Computed values

We ran r²SCAN on tetragonal WMoGeSi3 (space group P4mm) (+1.5% (001) biaxial strain) and found that its strain perpendicular to the (001) plane is -0.519 %.

We ran GGA-PBEsol on tetragonal AlMn (space group P4/mmm) (+2.4% (001) biaxial strain) (remark: not the ground state) and found that its strain perpendicular to the (001) plane is -2.986 %.

We ran r2SCAN+rVV10 on tetragonal Ni5GaSe2 (space group I4/mmm) (-3% (001) biaxial strain) and found that its strain perpendicular to the (001) plane is 3.057 %.

We ran GGA-PBEsol on Fe6Cu3PdNi2 (space group P4/mmm) (-0.75% biaxial strain in the (001) plane) and found that its strain perpendicular to the (001) plane is 0.880 %.

When tetragonal TiPt2Al (space group P4/mmm) (-3% (001) biaxial strain) is calculated with r²SCAN, the strain perpendicular to the (001) plane is 3.680 %.

When tetragonal bismuth oxide (space group P-421c) (-1% (001) biaxial strain) is calculated with r²SCAN, the strain perpendicular to the (001) plane is 0.385 %.

We ran r²SCAN on tetragonal La2P (space group I4/mmm) (-1.5% (001) biaxial strain) and found that its strain perpendicular to the (001) plane is 0.921 %.

When tetragonal Y2CoPdC (space group P4/mmm) (+2% (001) biaxial strain) is calculated with r²SCAN, the strain perpendicular to the (001) plane is -0.472 %.

When orthorhombic V2Cr2Al5 (space group Immm) (+2% (001) biaxial strain) is calculated with GGA-PBEsol, the strain perpendicular to the (001) plane is -0.952 %.

We ran r²SCAN on CaRuCuSi2 (space group I-4m2) (-1% biaxial strain in the (001) plane) and found that its strain perpendicular to the (001) plane is 0.998 %.

We ran r²SCAN on tetragonal La2Pt3ZnSn4 (space group P-4m2) (+3% (001) biaxial strain) and found that its strain perpendicular to the (001) plane is -3.737 %.

When tetragonal Pt2Pd8MgInGe2 (space group I4/mmm) (+3.6% (001) biaxial strain) is calculated with r²SCAN, the strain perpendicular to the (001) plane is -4.509 %.

We ran r²SCAN on tetragonal RuRh8 (space group I4/mmm) (+2% (001) biaxial strain) and found that its strain perpendicular to the (001) plane is -1.714 %.

When tetragonal SrSb4O6Br2 (space group I4/mmm) (-1.5% (001) biaxial strain) is calculated with HSE06+D3, the strain perpendicular to the (001) plane is 2.570 %.

We ran rev-vdW-DF2 on tetragonal SnPbSeTe (space group P4/nmm) (+1.5% (001) biaxial strain) and found that its strain perpendicular to the (001) plane is -0.092 %.

When tetragonal Sc2ZrPd (space group P4/mmm) (-0.5% (001) biaxial strain) is calculated with r²SCAN, the strain perpendicular to the (001) plane is 0.622 %.

We ran GGA-PBEsol on tetragonal hafnium titanate (space group P-421m) (-0.8% (001) biaxial strain) and found that its strain perpendicular to the (001) plane is 0.519 %.

When tetragonal Ti4O5 (space group I4/m) (+1% (001) biaxial strain) is calculated with r²SCAN, the strain perpendicular to the (001) plane is -0.456 %.

When tetragonal HfTiNbSn (space group P4mm) (+0.8% (001) biaxial strain) is calculated with r²SCAN, the strain perpendicular to the (001) plane is -0.745 %.

When tetragonal CuSbAs2 (space group I-42d) (+3% (001) biaxial strain) is calculated with r²SCAN, the strain perpendicular to the (001) plane is -3.214 %.

When tetragonal Rh6CoNiAl8 (space group I4/mmm) (+1.5% (001) biaxial strain) is calculated with r²SCAN, the strain perpendicular to the (001) plane is -1.079 %.

We ran GGA-PBEsol on tetragonal NpSi3 (space group P4/mmm) (+2.4% (001) biaxial strain) and found that its strain perpendicular to the (001) plane is -1.078 %.

We ran r²SCAN on tetragonal CrCoPt6 (space group P4mm) (-1% (001) biaxial strain) and found that its strain perpendicular to the (001) plane is 1.083 %.

When tetragonal Sc2Ni9Ga (space group P4/mmm) (+1.2% (001) biaxial strain) is calculated with GGA-PBEsol, the strain perpendicular to the (001) plane is -1.542 %.

We ran HSE on tetragonal Pb4MnSe2Te3 (space group I4mm) (-2.4% (001) biaxial strain) (remark: not the ground state) and found that its strain perpendicular to the (001) plane is 0.390 %.

We ran r²SCAN on tetragonal Ti4CrN4 (space group I4/m) (+2.4% (001) biaxial strain) and found that its strain perpendicular to the (001) plane is -1.305 %.

When tetragonal Ga3Al2As5 (space group I-4m2) (+1% (001) biaxial strain) is calculated with r²SCAN, the strain perpendicular to the (001) plane is -0.915 %.

When tetragonal Zr3Ru2Pt (space group P4/mmm) (+2% (001) biaxial strain) is calculated with r²SCAN, the strain perpendicular to the (001) plane is -2.761 %.

When tetragonal NiIn5 (space group I4/mcm) (-0.75% (001) biaxial strain) is calculated with r²SCAN, the strain perpendicular to the (001) plane is 0.876 %.

When tetragonal Nb2Se (space group P4/nmm) (+2% (001) biaxial strain) is calculated with r2SCAN+D3(BJ), the strain perpendicular to the (001) plane is -1.323 %.

When tetragonal MgSn5O6 (space group P4mm) (-2% (001) biaxial strain) is calculated with r2SCAN+D3(BJ), the strain perpendicular to the (001) plane is 1.798 %.

We ran GGA-PBEsol on tetragonal Ba2SnGeO6 (space group P4/mmm) (-1.2% (001) biaxial strain) and found that its strain perpendicular to the (001) plane is 0.801 %.